Cs3AcBi2Te6 (space group C2/m); r2SCAN+rVV10; ⟨q_Bader⟩(Cs): 0.75 e; ⟨q_Bader⟩(Bi): 0.90 e; ⟨q_Bader⟩(Ac): 1.91 e; ⟨q_Bader⟩(Te): -1.00 e
Mn3O(PO4)3 (space group P21/m, monoclinic); r2SCAN+U; charge-current spin polarization Pj: 100 %
CsLu2F8 (space group Cmmm, orthorhombic); HSE06 hybrid DFT; computed band-gap energy: 3.50 eV
NaLa2(CO3)3F (space group P-6m2, hexagonal); r2SCAN with spin–orbit coupling; r²SCAN bandgap including SOC: 4.27 eV
Li3MnPtO6 (space group C2, monoclinic); r2SCAN meta-GGA; average spin moment per Mn atom including induced moments: 2.94 μ_B; average spin moment per Pt atom including induced moments: 0.83 μ_B
Ba4P2S (space group Fd-3m); r2SCAN+rVV10 shifted to the HSE06 gap; refractive index extrapolated to infinite wavelength: 2.32; electronic dielectric constant: 5.36; refractive index at a wavelength of 589 nm: 2.66; E_onset (direct absorption, α = 1/μm): 2.27 eV; computed optical absorption onset relative to Eg: 0.51 eV; E_onset (direct absorption, α = 10/μm): 2.66 eV
MnH2Cl2 (space group C2/m, monoclinic); r2SCAN+U+rVV10; b-axis electron effective mass: 1.2 m₀; effective electron mass in the a direction: 1.3 m₀; electron effective mass along [001]: 42 m₀
Ti6FeSi2 (space group P-62m, hexagonal); r2SCAN meta-GGA; ΔEf: -0.48 eV atom⁻¹
Ca3CoIn3Sn2 (space group P-62m, hexagonal); r2SCAN meta-GGA; magnetic moment per atom: 0.00 Bohr magnetons per atom
Sr3La3Si4 (space group Amm2, orthorhombic); r2SCAN meta-GGA; d ln M/d ln V: 1.10; modulus of hydrostatic compression: 47.4 GPa
Sr2ZnGe2OS6 (space group P-421m, tetragonal); r2SCAN meta-GGA; ΔE(VB1–VB2): 0.00 eV
CeCu4Al (space group Cmmm); r2SCAN meta-GGA; distance between the nearest copper and aluminum atoms: 2.55 Å; distance between the nearest cerium and copper atoms: 2.92 Å
YAuOTe (space group Cmme); r2SCAN meta-GGA; elastic constant C44: 20.7 GPa; elastic constant C55: 39.6 GPa; elastic constant C66: 43.8 GPa
Zr2Pt4AlSi3 (space group P-4m2, tetragonal); r2SCAN meta-GGA; zirconium 4d density of states at the Fermi energy per eV per zirconium atom: 0.45; platinum 5d density of states at the Fermi energy per eV per platinum atom: 0.21; aluminum 3p density of states at the Fermi energy per eV per aluminum atom: 0.15; silicon 3p density of states at the Fermi energy per eV per silicon atom: 0.16
HfAuZn4 (space group P6/mmm, hexagonal); r2SCAN meta-GGA; volume per atom: 15.8 Å^3/atom
CaCu6Au6 (space group Immm); r2SCAN meta-GGA; nearest-neighbour Cu–Cu distance: 2.56 Å; distance between the nearest copper and gold atoms: 2.63 Å; distance between the nearest calcium and gold atoms: 2.99 Å
EuSi (space group Cmcm); r2SCAN meta-GGA; europium 5d density of states at the Fermi energy per eV per europium atom: 0.44; europium 4f density of states at the Fermi energy per eV per europium atom: 0.98; silicon 3p density of states at the Fermi energy per eV per silicon atom: 0.17
C26H38CuN4O8 (space group P1, triclinic); r2SCAN+rVV10; elastic constant C11: 16.3 GPa; elastic constant C12: 11.9 GPa; elastic constant C13: 8.3 GPa; elastic constant C22: 29.5 GPa; elastic constant C23: 9.3 GPa; elastic constant C33: 29.2 GPa
TaCo3In2 (space group P4/mmm, tetragonal); r2SCAN meta-GGA; volume per atom: 14.9 Å^3/atom
Tl2BaCdF6 (space group P21/c, monoclinic); r2SCAN meta-GGA; distance between the nearest cadmium and fluorine atoms: 2.23 Å; distance between the nearest barium and fluorine atoms: 2.58 Å; distance between the nearest thallium and fluorine atoms: 2.66 Å
Ca2Ni3GaSi4 (space group P-4m2, tetragonal); r2SCAN meta-GGA; elastic constant C11: 198 GPa; elastic constant C12: 48.0 GPa; elastic constant C13: 86.2 GPa; elastic constant C33: 185 GPa; elastic constant C44: 65.1 GPa; elastic constant C66: 42.4 GPa
TiNbGa2 (space group P4/mmm, tetragonal); r2SCAN meta-GGA; elastic constant C11: 181 GPa; elastic constant C12: 129 GPa; elastic constant C13: 120 GPa; elastic constant C33: 199 GPa; elastic constant C44: 115 GPa; elastic constant C66: 104 GPa
Hf2ZrNbO (space group P4/mmm, tetragonal); r2SCAN meta-GGA; optical reflectivity R at 450 nm: 51 %; optical reflectivity R at 550 nm: 59 %; optical reflectivity R at 633 nm: 58 %; optical reflectivity R at 650 nm: 58 %
Ta6W5Fe (space group Immm, orthorhombic); r2SCAN meta-GGA; distance between the nearest tantalum and iron atoms: 2.75 Å; distance between the nearest tantalum and tungsten atoms: 2.76 Å